Simulation summary

According to r2SCAN+rVV10, the ZnSe(100) (F-43m)/NaN3(01-12) (R-3m) interface has a work of separation W_sep of 0.391 J/m², a shortest film–substrate distance of 2.18 Å and an interfacial dipole shift of 1.31 eV.
According to r2SCAN+rVV10, the ScPd3(100) (Pm-3m)/MnPt(001) (P4/mmm) interface has a work of separation W_sep of 4.59 J/m², a shortest film–substrate distance of 2.83 Å and a Φ(ScPd3) − Φ(MnPt) of -1.03 eV.
At the r2SCAN+rVV10 level, the BiSe2(10-1) (C2/m)/Sr2PdO3(001) (Immm) interface shows a work of separation W_sep of 0.586 J/m², a shortest film–substrate distance of 2.27 Å and an interfacial dipole shift of 2.44 eV.
At the r2SCAN+rVV10 level, the Li2ZrF6(10-10) (P-31m)/MgF2(100) (P42/mnm) interface shows a work of separation W_sep of 0.498 J/m², a shortest film–substrate distance of 1.78 Å and an interfacial dipole shift of -1.43 eV.
At the r2SCAN+rVV10 level, Cmcm TiSi2(010) on Fm-3m SrO(100) (remark: this method failed a lab check: work of separation) shows a work of separation W_sep of 1.98 J/m².
According to r2SCAN+rVV10, the CdF2(111) (Fm-3m)/GaP(111)A (F-43m) interface, lattice match 3 has a work of separation W_sep of 1.57 J/m², a shortest film–substrate distance of 1.93 Å and an interfacial dipole shift of -0.570 eV.
At the r2SCAN+rVV10 level, the Ag(111) (Fm-3m)/Sm2O2S(01-11) (P-3m1) interface, lattice match 2 (remark: this method failed a lab check: work of separation) shows a work of separation W_sep of 0.813 J/m².
According to r2SCAN+rVV10, the MgPdF6(01-12) (R-3)/Al2O3(01-12) (R-3c) interface has a work of separation W_sep of 1.05 J/m², a shortest film–substrate distance of 1.81 Å and an interfacial dipole shift of 1.99 eV.